DFT results

r2SCAN+rVV10 run on monoclinic CuAsF₅ (P2₁, #4) finished: highest magnetic moment on any atom = 0.74 μ_B, magnetisation μ_0M = 0.00 T, E(lowest non-FM order) − E(FM) = -28 meV per magnetic atom
r²SCAN run on Mn4FeGe (Cmmm) finished: highest magnetic moment on any atom = 3.42 μ_B, magnetisation μ_0M = 0.00 T, abs((N_↑ − N_↓)/(N_↑ + N_↓)) at E_F = 0.00 %, E(lowest non-FM order) − E(FM) = -164 meV per magnetic atom
r²SCAN run on cubic V₆NiSn (Pm3̄, #200) finished: highest magnetic moment on any atom = 0.46 μ_B, magnetisation μ_0M = 0.40 T, abs((N_↑ − N_↓)/(N_↑ + N_↓)) at E_F = 21 %, E(lowest non-FM order) − E(FM) = 8 meV per magnetic atom
r2SCAN+rVV10 run on tetragonal Sr₂NiN₂ (I4/mmm, #139) (remark: the magnetic order is undecided) finished: highest magnetic moment on any atom = 1.06 μ_B, magnetisation μ_0M = 0.00 T
LDA run on tetragonal Co₂Ga₃ (I4/mmm, #139) (remark: the magnetic order is undecided) finished: highest magnetic moment on any atom = 1.71 μ_B, magnetisation μ_0M = 0.20 T, abs((N_↑ − N_↓)/(N_↑ + N_↓)) at E_F = 14 %, E(lowest non-FM order) − E(FM) = 0.0 meV per magnetic atom
r²SCAN run on tetragonal Ca₂YP (P4mm, #99) (remark: the magnetic order is undecided) finished: highest magnetic moment on any atom = 0.05 μ_B, magnetisation μ_0M = 0.03 T, abs((N_↑ − N_↓)/(N_↑ + N_↓)) at E_F = 16 %
r²SCAN run on tetragonal Ti₃Si (P4₂/n, #86) finished: highest magnetic moment on any atom = 0.60 μ_B, magnetisation μ_0M = 0.00 T, abs((N_↑ − N_↓)/(N_↑ + N_↓)) at E_F = 0.00 %, E(lowest non-FM order) − E(FM) = -18.8 meV per magnetic atom
r2SCAN+rVV10 run on PtMoTe4 (P21/m) (remark: the magnetic order is undecided) finished: highest magnetic moment on any atom = 0.23 μ_B, magnetisation μ_0M = 0.00 T, abs((N_↑ − N_↓)/(N_↑ + N_↓)) at E_F = 0.00 %, E(lowest non-FM order) − E(FM) = -1.1 meV per magnetic atom
r²SCAN run on monoclinic ErMo₃ (P2₁/c, #14) (remark: 4f moments left out) finished: highest magnetic moment on any atom = 0.10 μ_B, magnetisation μ_0M = 0.00 T, abs((N_↑ − N_↓)/(N_↑ + N_↓)) at E_F = 3 %
r2SCAN+U run on orthorhombic vanadium(III) oxyfluoride (Cmmm, #65) finished: highest magnetic moment on any atom = 1.46 μ_B, magnetisation μ_0M = 0.00 T, E(lowest non-FM order) − E(FM) = -210 meV per magnetic atom
r2SCANh run on CrNb12O9 (I4mm) finished: highest magnetic moment on any atom = 2.68 μ_B, magnetisation μ_0M = 0.00 T
r²SCAN run on monoclinic Ba₃Sn₃N₄ (C2, #5) finished: highest magnetic moment on any atom = 0.22 μ_B, magnetisation μ_0M = 0.00 T, abs((N_↑ − N_↓)/(N_↑ + N_↓)) at E_F = 0.00 %, E(lowest non-FM order) − E(FM) = -25 meV per magnetic atom